Calculated properties

Crystal, Space group, Theory, Remark, Result
F-43m GaAs(110) on P42/mnm MnF2(100), -, r2SCAN+rVV10, -, work of separation (WoS) 0.454 J/m2; d_min (film–substrate) 1.96 angstrom; interface dipole Δ -0.170 eV
TlCl(100) deposited on KSmS2(10-14), -, r2SCAN+rVV10, -, work of separation (WoS) 0.238 J/m2; d_min (film–substrate) 3.08 angstrom; interface dipole Δ -0.128 eV
Cmcm ZrSi2(010) on P63mc AlN(11-20), -, r2SCAN+rVV10 with HSE06 band edges, this method failed a lab check: a barrier's change between two metals on one substrate, electron injection barrier 2.25 eV; hole injection barrier 3.39 eV
Ba2Nb5O9(001) deposited on CaSe(100), -, r2SCAN+rVV10, -, d_min (film–substrate) 2.64 angstrom; interface dipole Δ -0.641 eV
Zr2InN(0001) on top of CaO(100), -, r2SCAN+rVV10 with HSE06 band edges, this method failed a lab check: a barrier's change between two metals on one substrate, electron injection barrier 1.40 eV; hole injection barrier 3.91 eV
GdScO3(001) grown on CdTe(110), -, r2SCAN+rVV10 with HSE06 band edges, 4f levels left out, valence-band edge of GdScO3 above that of CdTe -1.85 eV; conduction-band edge of GdScO3 above that of CdTe 3.14 eV
"Fm-3m Au(110) on P63mc AlN(11-20), fit 2", -, r2SCAN+rVV10 with HSE06 band edges, this method failed a lab check: a barrier's change between two metals on one substrate, electron injection barrier 3.10 eV; hole injection barrier 2.54 eV
Y3Ni2RuAl3, #189, DFT (r2SCAN), -, total magnetic moment per atom 0.0 μ_B/atom
Zr2N2S(0001) grown on RbTbS2(0001), -, r2SCAN+rVV10 with HSE06 band edges, 4f levels left out, valence-band edge of Zr2N2S above that of RbTbS2 -1.20 eV; conduction-band edge of Zr2N2S above that of RbTbS2 -2.89 eV
Ta2C(01-11) deposited on MgO(100), -, r2SCAN+rVV10, -, d_min (film–substrate) 2.16 angstrom; interface dipole Δ 1.89 eV
R-3m PtCoO2(0001) on Fd-3m Si(111), -, r2SCAN+rVV10, -, d_min (film–substrate) 2.24 angstrom; interface dipole Δ 0.515 eV
IrO2(100) deposited on YTaO4(001), -, r2SCAN+rVV10, this method failed a lab check: work of separation, work of separation (WoS) 2.64 J/m2
GdNbO4(110) deposited on Ca4P2O(001), -, r2SCAN+rVV10, -, work of separation (WoS) 1.24 J/m2; d_min (film–substrate) 2.21 angstrom; interface dipole Δ -1.54 eV
Bi2Te2Se(0001) deposited on tetragonal PbTiO3(100), -, r2SCAN+rVV10, -, work of separation (WoS) 0.390 J/m2; d_min (film–substrate) 3.23 angstrom; interface dipole Δ -0.445 eV
RbF(100) grown on CdTe(110), -, r2SCAN+rVV10 with HSE06 band edges, -, valence-band edge of RbF above that of CdTe -3.69 eV; conduction-band edge of RbF above that of CdTe 2.76 eV
Ga2AsSb(110)/Na interface, -, r2SCAN with HSE06 band edges, this method failed a lab check: a barrier's change between two contacts on one III–V crystal; this method failed a lab check: a barrier's change between two nitrides or other such compounds on Si or Ge, electron injection barrier -0.0503 eV; hole injection barrier 0.462 eV
Pa2Si, #180, DFT (r2SCAN), -, modulus of rigidity (G) 47 GPa; Young's modulus 124 GPa
"Pm-3m HfRu(100) on P42/mnm SnO2(110), fit 4", -, r2SCAN+rVV10, this method failed a lab check: work of separation, work of separation (WoS) 4.44 J/m2
Pnma SnSe(100) on Fd-3m Ge(111), -, r2SCAN+rVV10, -, work of separation (WoS) 0.849 J/m2; d_min (film–substrate) 2.47 angstrom; interface dipole Δ -0.965 eV
"cubic ZnS(100) grown on SrCO3(100), fit 3", -, r2SCAN+rVV10 with HSE06 band edges, -, valence-band edge of ZnS above that of SrCO3 1.69 eV; conduction-band edge of ZnS above that of SrCO3 -1.31 eV
Fm-3m PbSe(110) on I-42d CuAlTe2(110), -, r2SCAN+rVV10 with HSE06 band edges, -, valence-band edge of PbSe above that of CuAlTe2 0.0108 eV; conduction-band edge of PbSe above that of CuAlTe2 -1.79 eV
SrO on a 4H-SiC substrate, -, r2SCAN with hybrid band edges, a learned potential made the glass; this method failed a lab check: barrier for electrons, electron injection barrier -0.871 eV
V2CoOs, #123, DFT (r2SCAN), -, bulk modulus 256 GPa
NbAs2(20-1) deposited on LiH(100), -, r2SCAN+rVV10, this method failed a lab check: work of separation, work of separation (WoS) 0.518 J/m2